At the r2SCAN meta-GGA level, the Ni_Au defect in L11 CuAu (sublattice concentration 1/16) shows a ΔE_sub of 0.15 eV. According to MACE-MPA-0 (machine-learned potential), a substitutional vanadium impurity at the Ni site in L12 Ni3Si (sublattice concentration 1/24) has a ΔE_sub of 0.40 eV. At the DFT (PBEsol) level, In substituting for Sn (site 2 of 8) in Sn8Si7C in Cm (1 in 24) (remark: doubtful) shows a ΔE_sub of 0.33 eV. At the HSE06 hybrid DFT level, the P_As defect in PtRb4As2 in R-3m (sublattice concentration 1/8) shows a ΔE_sub of 0.17 eV. At the r2SCAN meta-GGA level, the Cd_Ga defect (site 2 of 2) in AlGa2B2P5 in Cm (sublattice concentration 1/10) shows a ΔE_sub of 1.64 eV. According to rev-vdW-DF2, the Tc_Re defect in double perovskite ReCaBa2O6 in I4/m (sublattice concentration 1/4) (remark: doubtful: it includes the strain energy of another functional's geometry) has a ΔE_sub of 1.26 eV. At the HSE06 hybrid DFT level, Mo substituting for Al in PdAl2 in Fm-3m (1 in 32) (remark: doubtful) shows a ΔE_sub of 3.19 eV. At the r2SCAN+rVV10 level, a substitutional vanadium impurity at the Mo site in MoTl2O4 in C2 (sublattice concentration 1/4) shows a ΔE_sub of 0.29 eV. According to r2SCAN meta-GGA, the Y_Mg defect in MgB4 in Pnma (sublattice concentration 1/8) has a ΔE_sub of -0.59 eV. At the rev-vdW-DF2 level, Ga substituting for Ge (site 1 of 3) in Sr2PdNi3Ge4 in C222 (1 in 12) (remark: doubtful: it includes the strain energy of another functional's geometry) shows a ΔE_sub of 0.09 eV. At the r2SCAN+rVV10 level, Te substituting for Hf in cotunnite HfO2 in Pnma (1 in 8) shows a ΔE_sub of 8.98 eV. According to HSE06 hybrid DFT, the Te_Sb defect (site 3 of 4) in AlIn3As2Sb2 in Cm (sublattice concentration 1/8) (remark: doubtful) has a ΔE_sub of 0.19 eV.